formula  space group  system  theory  remark  formation energy [eV]
HfTaNbC3  P3m1  neutral Hf-on-Nb antisite, 24-atom cell, from the pure elements  WC  doubtful: it includes the strain energy of another functional's geometry  -0.81
InBP2  R3m  neutral In vacancy, 28-atom cell, from the pure elements  r2SCAN+D3(BJ)  doubtful: it includes the strain energy of another functional's geometry  0.31
Ca3SnSe4  Pmmm  neutral tin-on-selenium antisite (site 3 of 3), 32-atom cell, from the pure elements  SevenNet-0+D3(BJ) (machine-learned potential)  -  2.97
CaFCl  P6_3/mmc  neutral calcium monovacancy, 24-atom cell, from the pure elements  DFT-PBE  -  10.72
Zn2La  Fd-3m  neutral zinc monovacancy, 24-atom cell, Zn-rich  DFT-PBE  doubtful  1.39
W2GeSi3  P2/m  neutral Si-on-Ge antisite, 24-atom cell, from the pure elements  revTPSS  doubtful: it includes the strain energy of another functional's geometry  -0.60
Zr2Ti3  Cm  neutral Ti vacancy (site 4 of 6), 30-atom cell, Ti-rich  MACE-MPA-0 (machine-learned potential)  -  1.91
PtPdSe4  P2/m  neutral Pt vacancy, 24-atom cell, from the pure elements  optB88-vdW  doubtful: it includes the strain energy of another functional's geometry  2.29
Si2GeSn  P3m1  neutral hydrogen interstitial defect, 36-atom cell, from the pure elements  DFT (LDA)  doubtful: it includes the strain energy of another functional's geometry  0.64
L12 Ni3Fe  -  neutral iron monovacancy, 32-atom cell, Fe-rich  PET-OMat-S (machine-learned potential)  -  1.68
AuBeSb  Cmc2_1  neutral gold-on-antimony antisite, 24-atom cell, from the pure elements  DFT-PBEsol  -  0.52
Ca2AsCl  P3m1  neutral chlorine-on-arsenic antisite, under +1.5% of biaxial strain in the (0001) plane (on the ordered crystal's own axes), 36-atom cell, from the pure elements  PBE+D4  doubtful: it includes the strain energy of another functional's geometry  0.21
ScSbSeTe2  -  neutral antimony-on-scandium antisite in a sheet, 35-atom cell, from the pure elements  DFT-PBEsol  -  2.48
Sn2Si4C5Ge  P3m1  neutral hydrogen interstitial defect, 36-atom cell, from the pure elements  PET-MAD-S 1.6 (machine-learned potential)  -  1.20
TaTiSi2  R-3m  neutral tantalum monovacancy, 28-atom cell, from the pure elements  DFT-PBEsol  -  1.79
Pb4S2SeTe  P-1  neutral tellurium monovacancy, 32-atom cell, from the pure elements  DFT-PBE  doubtful: it includes the strain energy of another functional's geometry  1.46
BiTeCl  P6_3mc  neutral lithium interstitial defect, under -1% of biaxial strain in the (0001) plane (on the ordered crystal's own axes), 24-atom cell, from the pure elements  PET-OMat-S (machine-learned potential)  doubtful: it includes the strain energy of another functional's geometry  -1.30
HfSeTe  P3m1  neutral Se vacancy (site 3 of 3), 36-atom cell, from the pure elements  DFT (LDA)  doubtful: it includes the strain energy of another functional's geometry  4.32
alpha-MoSi2  I4/mmm  neutral silicon monovacancy, 27-atom cell, Si-rich  SevenNet-l3i5 (machine-learned potential)  -  1.24
Ca3Al2Ge2  Immm  neutral germanium self-interstitial, 35-atom cell, from the pure elements  DFT-r2SCAN  -  1.14
ScAl3O6  R3  neutral O vacancy (site 1 of 2), 40-atom cell, from the pure elements  DFT-PBEsol  -  6.80
PbGe3  P-4m2  neutral germanium monovacancy (next to 2 Ge and 2 Pb), 32-atom cell, Ge-rich  DFT-r2SCAN  doubtful: it includes the strain energy of another functional's geometry  1.44
Y10Ge3Si3  P-62m  neutral yttrium monovacancy (next to 3 Ge), 32-atom cell, from the pure elements  PET-MAD-S 1.6 (machine-learned potential)  -  2.69
Al2Cu  P-3m1  neutral aluminum monovacancy, 27-atom cell, Cu-rich  SevenNet-0 (machine-learned potential)  -  0.53
rhombohedral BaTiO3  -  neutral barium monovacancy, 35-atom cell, from the pure elements  MACE-MPA-0 (machine-learned potential)  -  8.18
TlBiF4  P2_1  neutral fluorine monovacancy (site 2 of 4), 24-atom cell, from the pure elements  DFT-PBE  -  4.44
SnGeSTe  R3m  neutral germanium-on-tin antisite, 28-atom cell, from the pure elements  DFT-r2SCAN  doubtful: it includes the strain energy of another functional's geometry  0.49
paraelectric SbSI  Pnma  neutral S vacancy, 24-atom cell, from the pure elements  r2SCAN+D3(BJ)  -  1.58
rutile NiF2  -  neutral fluorine monovacancy, 24-atom cell, Ni-rich  DFT-PBE  -  1.57
Ca2HfZrS6  R3  neutral calcium self-interstitial, 30-atom cell, from the pure elements  DFT (LDA)  doubtful: it includes the strain energy of another functional's geometry  -2.63
YSc2N3  C2/m  neutral Sc vacancy (site 1 of 2), 24-atom cell, from the pure elements  PET-OMat-S+D3(BJ) (machine-learned potential)  -  9.75
ScVSi2S2  P4mm  neutral silicon-on-vanadium antisite, 24-atom cell, from the pure elements  DFT-r2SCAN  doubtful: it includes the strain energy of another functional's geometry  2.95